Simulation summary

hcp Co in P63/mmc, hexagonal, nearest-neighbor Ga_Co–V_Co pair, in the lowest form on its migration path / RPBE / local moment on the solute: -0.1 μB / change in the total moment from the defect: -3.6 μB